Calculated properties

compound	case	method	remark	result
wet-etch step in which aqueous OH⁻ breaks the Al-N bond of the AlN cluster model Al(OH)₂(H₂O)-NH₂	with 3 extra water molecules treated explicitly, 1 mol L⁻¹ etchant, via hydrolysis	DLPNO-CCSD(T)/CBS//B3LYP-D4 plus ωB97M-V/SMD solvation	this method missed its lab check; the metal has fewer neighbors than in many solids, so may react far more easily than its film; the metal may hold too few waters; ωB97M-V's barriers on metals are below measured ones	ΔG‡ at 25 °C (maximum rise in G from the reactants or any prior minimum) 1.6 kJ mol⁻¹; decadic logarithm of the Eyring–Polanyi rate per bond in s⁻¹ at 25 °C with etchant at 1 mol dm⁻³ 12.5
the aqueous cleavage of the Si-O bond of Si(OH)3-OH by OH⁻	2 further explicit waters, etchant at 1 mol/L, associative path	ωB97M-V/SMD//B3LYP-D4	this method missed its lab check	ΔG‡ at 25 °C (maximum rise in G from the reactants or any prior minimum) 45.8 kJ mol⁻¹; decadic logarithm of the Eyring–Polanyi rate per bond in s⁻¹ at 25 °C with etchant at 1 mol dm⁻³ 4.8; Eyring log(k_2/M⁻¹ s⁻¹) per bond at 25 °C and infinite dilution 7.9
Al-N bond breaking by H₃PO₄(aq) in AlN modeled as an Al(OH)₂(H₂O)-NH₂ cluster	microsolvated by 3 additional H2O, etchant at 1 M, associative route (new group binds the metal first), not the lowest identified	ωB97M-V/SMD//B3LYP-D4	this method missed its lab check; the metal has fewer neighbors than in many solids, so may react far more easily than its film; the metal may hold too few waters; ωB97M-V's barriers on metals are below measured ones	ΔG‡ at 25 °C (maximum rise in G from the reactants or any prior minimum) 43.4 kJ mol⁻¹
HF₂⁻-induced Ge-H bond rupture in the Ge(GeH₃)₃-H germanium cluster, with NH₄⁺, in water	reactants plus 3 explicit H2O, preformed etchant complex conc. 1 M, direct non-adduct route	r²SCAN-D4/SMD//B3LYP-D4	this method missed its lab check; ωB97M-V's barriers for Ge and SiGe are far above those from measured etch rates	ΔG‡ at 25 °C (maximum rise in G from the reactants or any prior minimum) 121.2 kJ mol⁻¹; log10 of the pseudo-first-order Eyring rate constant per bond in s⁻¹ at 25 °C and 1 mol/L preassociated etchant -8.4
Si-C bond breaking by aqueous F⁻ etchant on SiC or SiCO (both represented by the Si(OH)₃-CH₂Si(OH)₃ cluster)	3 extra explicit H2O, [etchant] = 1 M, associative pathway	ωB97M-V/SMD//B3LYP-D4	this method missed its lab check	ΔG‡ at 25 °C (maximum rise in G from the reactants or any prior minimum) 125.1 kJ mol⁻¹; decadic logarithm of the Eyring–Polanyi rate per bond in s⁻¹ at 25 °C with etchant at 1 mol dm⁻³ -9.1; Eyring log(k_2/M⁻¹ s⁻¹) per bond at 25 °C and infinite dilution -9.1
F⁻-assisted aqueous H₂O₂ oxidation of Si-H in the Si(SiH₃)₂(OH)-H model cluster of silicon	microsolvated by 3 additional waters, 1 M etchant with its components preassociated, oxidation via a stepwise route	PBE0-D3(BJ)/SMD//B3LYP-D4	this method missed its lab check	ΔG‡ at 25 °C (maximum rise in G from the reactants or any prior minimum) 79.1 kJ mol⁻¹; log10 of the pseudo-first-order Eyring rate constant per bond in s⁻¹ at 25 °C and 1 mol/L preassociated etchant -1.1
Hf–N bond cleavage in HfF₃-NHHf(OH)₃ (a cluster model of the oxidized hafnium nitride surface) by F⁻ in aqueous solution	3 additional explicit water molecules, 1 M etchant, pathway in which the metal first binds the incoming group	r²SCAN-D4/SMD//B3LYP-D4	this method missed its lab check; the metal has fewer neighbors than in many solids, so may react far more easily than its film; the metal may hold too few waters; ωB97M-V's barriers on metals are below measured ones; forms with a further bridge, which can be much lower, were left out	ΔG‡ at 25 °C (maximum rise in G from the reactants or any prior minimum) 87.6 kJ mol⁻¹; decadic logarithm of the Eyring–Polanyi rate per bond in s⁻¹ at 25 °C with etchant at 1 mol dm⁻³ -2.5
aqueous oxidation of the Si-Si bond of Si(OH)3-SiH2PH2 (a cluster model of phosphorus-doped silicon) by HO2⁻	microsolvated by 3 additional H2O, c(etchant) = 1 mol/L, oxidation in multiple steps	PBE0-D3(BJ)/SMD//B3LYP-D4	this method missed its lab check	ΔG‡ at 25 °C (maximum rise in G from the reactants or any prior minimum) 42.0 kJ mol⁻¹; decadic logarithm of the Eyring–Polanyi rate per bond in s⁻¹ at 25 °C with etchant at 1 mol dm⁻³ 5.4
aqueous-phase oxidation of SiF₂-Si at its Si-Si bond (edge site, H-passivated Si10 cluster, (100) model) by H₂O₂ with NH₃	3 explicit H2O added, c(etchant) = 1 mol/L, etchant parts already associated, alternative path other than the lowest, multistep oxidation	ωB97M-V/SMD//B3LYP-D4	this method missed its lab check	ΔG‡ at 25 °C (maximum rise in G from the reactants or any prior minimum) 34.6 kJ mol⁻¹
the aqueous cleavage of the Sn-O bond of SnF3-OSi(OH)3 (a cluster model of a silicate of Sn) by HF2⁻	3 further explicit waters, etchant at 1 mol/L, a path on which the metal first binds the new group	ωB97M-V/SMD//B3LYP-D4	this method missed its lab check; the metal has fewer neighbors than in many solids, so may react far more easily than its film; the metal may hold too few waters; ωB97M-V's barriers on metals are below measured ones; forms with a further bridge, which can be much lower, were left out	ΔG‡ at 25 °C (maximum rise in G from the reactants or any prior minimum) 52.1 kJ mol⁻¹; decadic logarithm of the Eyring–Polanyi rate per bond in s⁻¹ at 25 °C with etchant at 1 mol dm⁻³ 3.7
the aqueous cleavage of the Sn-O bond of Sn(OH)2F-OSn(OH)3 (a cluster model of SnO2) by H2O2 (keeping its O-O bond)	3 further explicit waters, etchant at 1 mol/L, an alternative to the lowest path found, a path on which the metal first binds the new group	PBE0-D3(BJ)/SMD//B3LYP-D4	this method missed its lab check; the metal has fewer neighbors than in many solids, so may react far more easily than its film; the metal may hold too few waters; ωB97M-V's barriers on metals are below measured ones; forms with a further bridge, which can be much lower, were left out	ΔG‡ at 25 °C (maximum rise in G from the reactants or any prior minimum) 52.0 kJ mol⁻¹
solution-phase oxidation of the Ge-Ge linkage of Ge(OH)₃-GeH₃ (a molecular cluster representing germanium) by H₂O₂ together with HCl in water	3 further explicit waters, etchant at 1 mol/L, its parts already together, a second alternative to the lowest path found, multistep oxidation	r²SCAN-D4/SMD//B3LYP-D4	this method missed its lab check; rough, as a constrained structure stands in for a saddle; ωB97M-V's barriers for Ge and SiGe are far above those from measured etch rates	ΔG‡ at 25 °C (maximum rise in G from the reactants or any prior minimum) 81.2 kJ mol⁻¹
aqueous cleavage of the Si-Si bond of SiF2-Si on an edge of a ten-atom cage cut from silicon and capped with H, as on a (100) face (a cluster model of silicon) by acid hydrolysis with H3O⁺	3 extra explicit H2O, [etchant] = 1 M, associative pathway	LC-ωPBE-D3(BJ)/SMD//B3LYP-D4	this method missed its lab check; rough, as its top isn't a saddle; probably too high, as the hydronium must stay beside the bond	ΔG‡ at 25 °C (maximum rise in G from the reactants or any prior minimum) 154.8 kJ mol⁻¹; decadic logarithm of the Eyring–Polanyi rate per bond in s⁻¹ at 25 °C with etchant at 1 mol dm⁻³ -14.3
aqueous cleavage of the Ge-Ge bond of GeH2-Ge on an edge of a ten-atom cage cut from germanium and capped with H, as on a (100) face (a cluster model of germanium) by F⁻	microsolvated by 3 additional H2O, c(etchant) = 1 mol/L, direct path without an adduct	ωB97M-V/SMD//B3LYP-D4	this method missed its lab check; ωB97M-V's barriers for Ge and SiGe are far above those from measured etch rates	ΔG‡ at 25 °C (maximum rise in G from the reactants or any prior minimum) 154.9 kJ mol⁻¹; decadic logarithm of the Eyring–Polanyi rate per bond in s⁻¹ at 25 °C with etchant at 1 mol dm⁻³ -14.3; Eyring log(k_2/M⁻¹ s⁻¹) per bond at 25 °C and infinite dilution -14.3
wet-etch step in which aqueous OH⁻ breaks the In-N bond of the InN cluster model In(OH)₂(H₂O)-NHIn(OH)₂(H₂O)	with 3 extra water molecules treated explicitly, 1 mol L⁻¹ etchant, via hydrolysis	LC-ωPBE-D3(BJ)/SMD//B3LYP-D4	this method missed its lab check; the metal has fewer neighbors than in many solids, so may react far more easily than its film; the metal may hold too few waters; ωB97M-V's barriers on metals are below measured ones; forms with a further bridge, which can be much lower, were left out	ΔG‡ at 25 °C (maximum rise in G from the reactants or any prior minimum) 65.2 kJ mol⁻¹; decadic logarithm of the Eyring–Polanyi rate per bond in s⁻¹ at 25 °C with etchant at 1 mol dm⁻³ 1.4
wet-chemical oxidation of the Ge-Ge bond in the germanium model cluster Ge(OH)₃-GeH₃ by aqueous peracetic acid containing HF	3 explicit H2O added, c(etchant) = 1 mol/L, etchant parts already associated, alternative path other than the lowest, multistep oxidation	ωB97M-V/C-PCM//B3LYP-D4	this method missed its lab check; probably too high, as this functional overestimates saddles with a long O-O bond; ωB97M-V's barriers for Ge and SiGe are far above those from measured etch rates	ΔG‡ at 25 °C (maximum rise in G from the reactants or any prior minimum) 101.8 kJ mol⁻¹
breaking of the Al-N bond in a cluster model of AlN, Al(NH₂)₂(NH₃)-NHAl(NH₂)₂(NH₃), on reaction with F⁻ in the aqueous phase	microsolvated by 3 additional H2O, etchant at 1 M, associative route (new group binds the metal first), not the lowest identified	r²SCAN-D4/SMD//B3LYP-D4	this method missed its lab check; the metal has fewer neighbors than in many solids, so may react far more easily than its film; the metal may hold too few waters; ωB97M-V's barriers on metals are below measured ones; forms with a further bridge, which can be much lower, were left out	ΔG‡ at 25 °C (maximum rise in G from the reactants or any prior minimum) 64.8 kJ mol⁻¹
the aqueous oxidation of the Si-H bond of SiH(GeH3)(OH)-H (a cluster model of SiGe) by peracetic acid	3 further explicit waters, etchant at 1 mol/L, multistep oxidation	ωB97M-V/C-PCM//B3LYP-D4	this method missed its lab check	ΔG‡ at 25 °C (maximum rise in G from the reactants or any prior minimum) 108.9 kJ mol⁻¹; decadic logarithm of the Eyring–Polanyi rate per bond in s⁻¹ at 25 °C with etchant at 1 mol dm⁻³ -6.3
H₂PO₄⁻-induced Si–O scission of Si(NH₂)(OH)₂-OSiH₃ (SiON cluster model) in water	3 extra explicit H2O, [etchant] = 1 M, associative pathway	LC-ωPBE-D3(BJ)/SMD//B3LYP-D4	this method missed its lab check; probably overstates the barrier, as another protonated group would leave first	ΔG‡ at 25 °C (maximum rise in G from the reactants or any prior minimum) 74.1 kJ mol⁻¹; decadic logarithm of the Eyring–Polanyi rate per bond in s⁻¹ at 25 °C with etchant at 1 mol dm⁻³ -0.2
Si(GeH₃)(OH)F-GeH₃ + CH3C(O)OOH reaction in water (Si-Ge bond oxidation, cluster model of SiGe)	3 additional explicit waters, etchant concentration 1 mol L⁻¹, via a stepwise oxidation mechanism, not the lowest route located	LC-ωPBE-D3(BJ)/SMD//B3LYP-D4	this method missed its lab check; ωB97M-V's barriers for Ge and SiGe are far above those from measured etch rates	ΔG‡ at 25 °C (maximum rise in G from the reactants or any prior minimum) 89.3 kJ mol⁻¹
the aqueous cleavage of the Si-O bond of Si(OSiH3)(OH)F-OSiH3 (a cluster model of SiO2) by F⁻ with NH4⁺	3 further explicit waters, etchant at 1 mol/L, its parts already together, an alternative to the lowest path found, associative path	ωB97M-V/SMD//B3LYP-D4	this method missed its lab check	ΔG‡ at 25 °C (maximum rise in G from the reactants or any prior minimum) 68.1 kJ mol⁻¹
GeH(GeH₃)₂-GeH₃/H2O etch reaction (germanium cluster model, Ge-Ge bond breaking, NH₃-assisted, aqueous)	microsolvated by 3 additional H2O, c(etchant) = 1 mol/L, direct path without an adduct	PBE0-D3(BJ)/SMD//B3LYP-D4	this method missed its lab check; ωB97M-V's barriers for Ge and SiGe are far above those from measured etch rates	ΔG‡ at 25 °C (maximum rise in G from the reactants or any prior minimum) 135.4 kJ mol⁻¹; decadic logarithm of the Eyring–Polanyi rate per bond in s⁻¹ at 25 °C with etchant at 1 mol dm⁻³ -10.9
GaF₂(H₂O)-NHGa(OH)₂(H₂O) + H₂O₂(aq) Ga-N bond-cleavage step without O-O scission, on a cluster model of GaN	microsolvated by 3 additional H2O, etchant at 1 M, associative route (new group binds the metal first), not the lowest identified	r²SCAN-D4/SMD//B3LYP-D4	this method missed its lab check; the metal has fewer neighbors than in many solids, so may react far more easily than its film; the metal may hold too few waters; ωB97M-V's barriers on metals are below measured ones; forms with a further bridge, which can be much lower, were left out	ΔG‡ at 25 °C (maximum rise in G from the reactants or any prior minimum) 67.1 kJ mol⁻¹
the aqueous cleavage of the Ge-O bond of Ge(OH)3-OSiH3 (a cluster model of SiGe's oxide) by HF2⁻	2 further explicit waters, etchant at 1 mol/L, associative path	ωB97M-V/SMD//B3LYP-D4	this method missed its lab check	ΔG‡ at 25 °C (maximum rise in G from the reactants or any prior minimum) 35.0 kJ mol⁻¹; decadic logarithm of the Eyring–Polanyi rate per bond in s⁻¹ at 25 °C with etchant at 1 mol dm⁻³ 6.7; Eyring log(k_2/M⁻¹ s⁻¹) per bond at 25 °C and infinite dilution 6.7
Ge-O bond breaking by H₃PO₄(aq) in GeO₂ modeled as a Ge(OGeH₃)(OH)₂-OGeH₃ cluster	3 extra explicit H2O, [etchant] = 1 M, associative pathway	PBE0-D3(BJ)/SMD//B3LYP-D4	this method missed its lab check	ΔG‡ at 25 °C (maximum rise in G from the reactants or any prior minimum) 33.0 kJ mol⁻¹; decadic logarithm of the Eyring–Polanyi rate per bond in s⁻¹ at 25 °C with etchant at 1 mol dm⁻³ 7.0
the aqueous oxidation of the Ge-Ge bond of Ge(OH)2F-GeH3 (a cluster model of germanium) by peracetic acid	3 further explicit waters, etchant at 1 mol/L, a second alternative to the lowest path found, multistep oxidation	PBE0-D3(BJ)/SMD//B3LYP-D4	this method missed its lab check; ωB97M-V's barriers for Ge and SiGe are far above those from measured etch rates	ΔG‡ at 25 °C (maximum rise in G from the reactants or any prior minimum) 89.9 kJ mol⁻¹
aqueous cleavage of the Si-H bond of Si-H at a corner of a ten-atom cage cut from silicon and capped with H, as on a (111) face (a cluster model of silicon) by OH⁻ with N(CH3)4⁺	3 additional explicit water molecules, 1 M preassociated etchant, alternative associative pathway, not the lowest path found	ωB97M-V/SMD//B3LYP-D4	this method missed its lab check	ΔG‡ at 25 °C (maximum rise in G from the reactants or any prior minimum) 75.6 kJ mol⁻¹
the aqueous cleavage of the Si-Ge bond of SiH2(GeH3)-GeH3 (a cluster model of SiGe) by HF2⁻	2 further explicit waters, etchant at 1 mol/L, associative path	ωB97M-V/SMD//B3LYP-D4	this method missed its lab check; ωB97M-V's barriers for Ge and SiGe are far above those from measured etch rates	ΔG‡ at 25 °C (maximum rise in G from the reactants or any prior minimum) 80.3 kJ mol⁻¹; decadic logarithm of the Eyring–Polanyi rate per bond in s⁻¹ at 25 °C with etchant at 1 mol dm⁻³ -1.3; Eyring log(k_2/M⁻¹ s⁻¹) per bond at 25 °C and infinite dilution -1.3
the aqueous cleavage of the Si-Si bond of SiF3-SiH3 (a cluster model of silicon) by water (helped by NH3)	3 further explicit waters, etchant at 1 mol/L, associative path	ωB97M-V/SMD//B3LYP-D4	this method missed its lab check	ΔG‡ at 25 °C (maximum rise in G from the reactants or any prior minimum) 74.5 kJ mol⁻¹; decadic logarithm of the Eyring–Polanyi rate per bond in s⁻¹ at 25 °C with etchant at 1 mol dm⁻³ -0.3; Eyring log(k_2/M⁻¹ s⁻¹) per bond at 25 °C and infinite dilution 5.2
Si-Si bond-breaking attack of HF₂⁻(aq) on the SiH₂(SiH₃)-SiH₃ cluster model of silicon	with 2 extra explicit water molecules and 1 M etchant, via an associative route other than the lowest route identified	PBE0-D3(BJ)/SMD//B3LYP-D4	this method missed its lab check	ΔG‡ at 25 °C (maximum rise in G from the reactants or any prior minimum) 112.1 kJ mol⁻¹
wet-etch step in which aqueous HF₂⁻ breaks the W-O bond of the WO₃ cluster model WO₂(OH)-OWO₂OH	6 additional explicit water molecules, 1 M etchant, pathway in which the metal first binds the incoming group	ωB97M-V/SMD//B3LYP-D4	this method missed its lab check; the metal has fewer neighbors than in many solids, so may react far more easily than its film; the metal may hold too few waters; ωB97M-V's barriers on metals are below measured ones; forms with a further bridge, which can be much lower, were left out	ΔG‡ at 25 °C (maximum rise in G from the reactants or any prior minimum) 49.1 kJ mol⁻¹; decadic logarithm of the Eyring–Polanyi rate per bond in s⁻¹ at 25 °C with etchant at 1 mol dm⁻³ 4.2
splitting of the silicon–oxygen bond in Si(OH)₃-OH by an F⁻ ion in water	6 extra explicit H2O, [etchant] = 1 M, associative pathway	ωB97M-V/C-PCM//B3LYP-D4	this method missed its lab check	ΔG‡ at 25 °C (maximum rise in G from the reactants or any prior minimum) 60.8 kJ mol⁻¹; decadic logarithm of the Eyring–Polanyi rate per bond in s⁻¹ at 25 °C with etchant at 1 mol dm⁻³ 2.1